- a-SiO2 with an OH site density of 4.1 sites/nm², reaction O-H* + TiBr4 → O-TiBr3* + HBr at a full inhibitor layer of (dimethylamino)trimethylsilane (bound by SiMe3(NMe2) + H* → SiC3H9* + C2H7N; 2.8 per nm²), 1.45 nm² cell: r2SCAN+rVV10 (remark: one patch of a glass that a learned potential made; the slab has a lower form) TS bond length of the reacting H–Br pair 1.53 Å, TS bond length of the reacting Ti–O pair 1.93 Å, TS bond length of the reacting O–H pair 1.46 Å, TS bond length of the reacting Ti–Br pair 3.06 Å
- clean tungsten (110) surface, reaction [C6H6N]* + MoF6 → F* + [C6H6N]MoF5* at a full inhibitor layer of aniline (bound by aniline → C6H6N* + ½ H2; 2.7 per nm²), 1.48 nm² cell: rev-vdW-DF2//r2SCAN+rVV10 (remark: not checked against measurements; an unconfirmed saddle) ΔE‡ relative to the separated reactants -0.78 eV, activation barrier from the adsorbed state 1.05 eV
- amorphous HfO2 with 6.7 OH per nm², reaction [C8H17S]* + Hf(NMe2)4 → NMe2* + [C8H17S]Hf(NMe2)3 (Hf(NMe2)4 = tetrakis(dimethylamido)hafnium) at a full inhibitor layer of 1-octanethiol (bound by OctSH + OH* → C8H17S* + H2O; 4.2 per nm²), less one molecule per cell,, 1.19 nm² cell, gas at 10 Pa: transition-state theory on HSE06-D3(BJ)//r2SCAN+rVV10 (remark: not checked against measurements; from a constrained structure, not a true saddle; one patch of a glass that a learned potential made; the products lie above the transition state; the separated products may be too high; with estimated vibrations) log10(net TOF / s⁻¹) at 150 °C, without competing reactions -10.4, log10(net TOF / s⁻¹) at 250 °C, without competing reactions -9.9, log10(net TOF / s⁻¹) at 350 °C, without competing reactions -9.5
- clean (100)-oriented TiN surface, reaction Ru(EtCp)(NC4H4) → Ru(EtCp)* + NC4H4* (Ru(EtCp)(NC4H4) = (ethylcyclopentadienyl)(pyrrolyl)ruthenium) at a full inhibitor layer of butanethiol (bound by BuSH → C4H9S* + ½ H2; 5.6 per nm²), 1.78 nm² cell, gas at 10 Pa: transition-state theory on r2SCAN+rVV10 (remark: not checked against measurements; from a constrained structure, not a true saddle; its electronic state is in doubt; the inhibitors move aside, over an unknown barrier; the reference layer relaxed to a lower form; with estimated vibrations) log10(ν / s⁻¹) of the reaction out of the adsorbed state at 250 °C 12.9, log10 of the rate constant from the adsorbed state in s⁻¹ at 250 °C -54.2
- bare Ru(0001), reaction [C2H3O2]* + HfI4 → I* + [C2H3O2]HfI3* at a full inhibitor layer of acetic acid (bound by AcOH → C2H3O2* + ½ H2; 7.6 per nm²), 1.57 nm² cell, gas at 10 Pa: transition-state theory on r2SCAN+rVV10 (remark: not checked against measurements; with estimated vibrations) log10(ν / s⁻¹) of the reaction out of the adsorbed state at 250 °C 12.4
- clean copper (111) surface, tricarbonyl(trimethylenemethane)ruthenium adsorbed on a full inhibitor layer of butyltrihydroxysilane (bound by Si(nBu)(OH)3 → SiC4H11O3* + ½ H2; 5.4 per nm²), less one molecule per cell,, 1.48 nm² cell: transition-state theory on optB88-vdW//r2SCAN+rVV10 (remark: not checked against measurements; the reference layer relaxed to a lower form; with estimated vibrations) 150 °C rate constant for desorption as the intact molecule, as log10(k/s⁻¹) 12.5
- non-crystalline Al2O3 with an areal fluorine density of 7.2 atoms nm⁻², reaction HfCl4 → HfCl3* + Cl* at a full inhibitor layer of aniline (bound by aniline → aniline*; 0.9 per nm²), 1.11 nm² cell: optB88-vdW//r2SCAN+rVV10 (remark: not checked against measurements; in the adsorbed product the ligand only bridges to the surface; one patch of a glass that a learned potential made; the slab has a lower form) E(adsorbed products) − E(separated reactants) -1.29 eV
- bare Mo(110), reaction [C6H5N]H* + Si(NCO)4 → [C6H5N]Si(NCO)3* + HNCO at a full inhibitor layer of aniline (bound by aniline → C6H6N* + ½ H2; 2.6 per nm²), 1.54 nm² cell, gas at 10 Pa: transition-state theory on r2SCAN+rVV10 (remark: not checked against measurements; a higher saddle may lie on the way; no saddle was found; the products lie above the transition state; with estimated vibrations) log10 γ (γ = reaction probability per collision) at 250 °C -12.7
- wurtzite-structure (B4) CoO(0001) with 5.7 bridging OH per nm², standing in for the native oxide of cobalt, reaction Ru(tmm)(CO)3 → Ru(tmm)(CO)2* + CO (Ru(tmm)(CO)3 = tricarbonyl(trimethylenemethane)ruthenium) at a full inhibitor layer of aniline (bound by aniline + OH* → C6H6N* + H2O; 3.6 per nm²), less one molecule per cell,, 1.40 nm² cell, gas at 10 Pa: transition-state theory on rev-vdW-DF2//r2SCAN+rVV10 (remark: not checked against measurements; from a constrained structure, not a true saddle; this method nearly closes the oxide's gap; with estimated vibrations) log10 of the rate constant from the adsorbed state in s⁻¹ at 250 °C 1.9
- bare NiSi(010), in the setting Pnma, whose b is the shortest axis, reaction MoO2Cl2 → MoO2Cl* + Cl* at a full inhibitor layer of butanethiol (bound by BuSH → C4H9S* + H*; 4.4 per nm²), less one molecule per cell,, 1.13 nm² cell: rev-vdW-DF2//r2SCAN+rVV10 (remark: not checked against measurements; the reference layer relaxed to a lower form; the slab has a lower form) E(adsorbed products) − E(separated reactants) -2.26 eV
- OH-terminated disordered RuO2 layer on Ru(0001) at 3.8 OH/nm², modelling native ruthenium oxide, reaction Ru(EtCp)2 → C14H17Ru* + H* (by C-H scission; Ru(EtCp)2 = bis(ethylcyclopentadienyl)ruthenium) at a full inhibitor layer of (dimethylamino)trimethylsilane (bound by SiMe3(NMe2) + H* → SiC3H9* + C2H7N; 2.5 per nm²), 1.57 nm² cell, gas at 10 Pa: transition-state theory on rev-vdW-DF2//r2SCAN+rVV10 (remark: not checked against measurements; from a constrained structure, not a true saddle; its electronic state is in doubt; one patch of a glass that a learned potential made; with estimated vibrations) log10 of the rate constant from the adsorbed state in s⁻¹ at 250 °C -12.5, log10 of the forward rate per site in s⁻¹ at 250 °C, ignoring the reverse reaction -21.7
- Cu native-oxide surrogate, Cu2O(100) with 5.6 bridging OH per square nanometer, MoCl5 adsorbed on a full inhibitor layer of acetylacetone (enol) (bound by Hacac + OH* → C5H7O2* + H2O; 2.8 per nm²), 1.43 nm² cell: rev-vdW-DF2//r2SCAN+rVV10 (remark: not checked against measurements; the adsorbed precursor is ionized, so this holds only at about one per cell) energy of molecular adsorption, with negative values meaning bound -1.38 eV
- Si0.5Ge0.5(100) terminated with OH on the Si atom and H on the Ge atom of every dimer, on alternate sides of the row, reaction Ge-H* + MoCl5 → Ge-MoCl4* + HCl, 1.22 nm² cell, gas at 10 Pa: transition-state theory on r2SCAN+rVV10 (remark: this method missed its lab check on sticking probabilities; a higher saddle may lie on the way; an unconfirmed saddle; one random arrangement of the alloy; with estimated vibrations) log10(net TOF / s⁻¹) at 150 °C, without competing reactions 3.4, log10(net TOF / s⁻¹) at 250 °C, without competing reactions 4.1, log10(net TOF / s⁻¹) at 350 °C, without competing reactions 4.1, log10(net TOF / s⁻¹) at 450 °C, without competing reactions 4.0
- dimerized Si(100)-(2×1) surface saturated with one Cl atom per dimer atom, reaction Mo(PhEt)2 → Mo(PhEt)* + PhEt (Mo(PhEt)2 = bis(ethylbenzene)molybdenum), 1.18 nm² cell, gas at 10 Pa: transition-state theory on r2SCAN+rVV10 (remark: this method missed its lab check on sticking probabilities; a lower path may exist; a structure isn't fully relaxed; an electron probably moves on adsorption; from a constrained structure, not a true saddle; its electronic state is in doubt; with estimated vibrations) log10(net TOF / s⁻¹) at 150 °C, without competing reactions -18.1, log10(net TOF / s⁻¹) at 250 °C, without competing reactions -15.3, log10(net TOF / s⁻¹) at 350 °C, without competing reactions -13.3, log10(net TOF / s⁻¹) at 450 °C, without competing reactions -11.9